ScBiSbInO$_6$ (#146), at 2 GPa | r²SCAN+D3(BJ) | theoretical band gap 3.22 eV